Computed values

vacancy-compensated Sr-doped Pca2₁ Hf0.5Zr0.5O2, Sr on 3.12% of cation sites and vacancies on 1.56% of O sites, (111) film at +1% biaxial strain, one quasi-random Zr16Hf15SrO63 cell, uniform polarization reversal with the polar and spacer layers swapping roles by DFT (PBEsol) (remark: the same calculation in r2SCAN+rVV10 missed its lab check; real films switch at far lower fields) -> forward intrinsic coercive field (maximum-slope estimate from the switching path) 10.1 MV/cm, theoretical intrinsic coercivity from the steepest slope of the polarization-reversal path, backward 9.9 MV/cm
vacancy-compensated Nd-doped Pca2₁ ZrO2, Nd on 6.25% of cation sites and vacancies on 1.56% of O sites, (001) film at -2% biaxial strain, one quasi-random Zr30Nd2O63 cell, uniform polarization reversal with the polar and spacer layers swapping roles by DFT (PBEsol) (remark: the same calculation in r2SCAN+rVV10 missed its lab check; real films switch at far lower fields) -> forward intrinsic coercive field (maximum-slope estimate from the switching path) 8.0 MV/cm, theoretical intrinsic coercivity from the steepest slope of the polarization-reversal path, backward 4.3 MV/cm
Y- and V-codoped o-HfO2 (Pca2₁), Y at 3.12% and V at 3.12% of the cation sublattice, stress-free, one quasi-random Hf30YVO64 cell, uniform polarization reversal with oxygen crossing the cation planes, through Pbcm by DFT-LDA (remark: the same calculation in r2SCAN+rVV10 missed its lab check; real films switch at far lower fields) -> forward intrinsic coercive field (maximum-slope estimate from the switching path) 17.8 MV/cm, theoretical intrinsic coercivity from the steepest slope of the polarization-reversal path, backward 16.9 MV/cm
calcium-doped wurtzite ZnS (33.3% of cation sites), stress-free, one quasi-random Zn32Ca16S48 cell, uniform polarization reversal through the layered hexagonal structure by DFT-LDA (remark: the same calculation in r2SCAN+rVV10 missed its lab check; real films switch at far lower fields) -> forward intrinsic coercive field (maximum-slope estimate from the switching path) 19.6 MV/cm, theoretical intrinsic coercivity from the steepest slope of the polarization-reversal path, backward 17.9 MV/cm
wurtzite AlN with C on 4.17% of the anion sites and O on 4.17% of the anion sites, stress-free, Al48C2N44O2 cell, uniform polarization reversal through the layered hexagonal structure by DFT (r2SCAN) (remark: the same calculation in r2SCAN+rVV10 missed its lab check; real films switch at far lower fields) -> forward intrinsic coercive field (maximum-slope estimate from the switching path) 28.3 MV/cm, theoretical intrinsic coercivity from the steepest slope of the polarization-reversal path, backward 28.8 MV/cm
vacancy-compensated Tm-doped Pca2₁ Hf0.5Zr0.5O2, Tm on 12.5% of cation sites and vacancies on 3.12% of O sites, stress-free, one quasi-random Hf14Zr14Tm4O62 cell, uniform polarization reversal with the polar and spacer layers swapping roles by r2SCAN+rVV10 (remark: this method missed its lab check; real films switch at far lower fields) -> forward intrinsic coercive field (maximum-slope estimate from the switching path) 5.9 MV/cm, theoretical intrinsic coercivity from the steepest slope of the polarization-reversal path, backward 2.1 MV/cm
wurtzite BeO with Mg on 16.7% of the cation sites, stress-free, one quasi-random Be40Mg8O48 cell, uniform polarization reversal through the layered hexagonal structure by DFT (r2SCAN) (remark: the same calculation in r2SCAN+rVV10 missed its lab check; real films switch at far lower fields) -> forward intrinsic coercive field (maximum-slope estimate from the switching path) 42.2 MV/cm, theoretical intrinsic coercivity from the steepest slope of the polarization-reversal path, backward 42.9 MV/cm
La- and Nb-codoped o-ZrO2 (Pca2₁), La at 6.25% and Nb at 6.25% of the cation sublattice, (001) film at -2% biaxial strain, one quasi-random Zr28La2Nb2O64 cell, uniform polarization reversal with the polar and spacer layers swapping roles by r2SCAN+rVV10 (remark: this method missed its lab check; real films switch at far lower fields) -> forward intrinsic coercive field (maximum-slope estimate from the switching path) 7.7 MV/cm, theoretical intrinsic coercivity from the steepest slope of the polarization-reversal path, backward 8.9 MV/cm
Ca- and Nb-codoped o-HfO2 (Pca2₁), Ca at 6.25% and Nb at 12.5% of the cation sublattice, stress-free, one quasi-random Hf26Nb4Ca2O64 cell, uniform polarization reversal through the tetragonal structure by DFT-LDA (remark: the same calculation in r2SCAN+rVV10 missed its lab check; the tetragonal structure is distorted; real films switch at far lower fields) -> forward intrinsic coercive field (maximum-slope estimate from the switching path) 15.3 MV/cm, theoretical intrinsic coercivity from the steepest slope of the polarization-reversal path, backward 16.4 MV/cm
polar orthorhombic (Pca21) HfO2 with Sc on 6.25% of the cation sites and compensating vacancies on 1.56% of the O sites, (111) film at +2% biaxial strain, one quasi-random Hf30Sc2O63 cell, uniform polarization reversal through the tetragonal structure by DFT (PBEsol) (remark: the same calculation in r2SCAN+rVV10 missed its lab check; real films switch at far lower fields) -> forward intrinsic coercive field (maximum-slope estimate from the switching path) 10.9 MV/cm, theoretical intrinsic coercivity from the steepest slope of the polarization-reversal path, backward 11.5 MV/cm
vacancy-compensated Gd-doped Pca2₁ HfO2, Gd on 6.25% of cation sites and vacancies on 1.56% of O sites, (111) film at -1% biaxial strain, one quasi-random Hf30Gd2O63 cell, uniform polarization reversal with oxygen crossing the cation planes, through Pbcm by DFT (PBEsol) (remark: the same calculation in r2SCAN+rVV10 missed its lab check; real films switch at far lower fields) -> forward intrinsic coercive field (maximum-slope estimate from the switching path) 18.0 MV/cm, theoretical intrinsic coercivity from the steepest slope of the polarization-reversal path, backward 17.8 MV/cm
La- and Ta-codoped o-ZrO2 (Pca2₁), La at 6.25% and Ta at 6.25% of the cation sublattice, (001) film at -2% biaxial strain, one quasi-random Zr28La2Ta2O64 cell, uniform polarization reversal with oxygen crossing the cation planes, through Pbcm by DFT-LDA (remark: the same calculation in r2SCAN+rVV10 missed its lab check; real films switch at far lower fields) -> forward intrinsic coercive field (maximum-slope estimate from the switching path) 15.2 MV/cm, theoretical intrinsic coercivity from the steepest slope of the polarization-reversal path, backward 14.3 MV/cm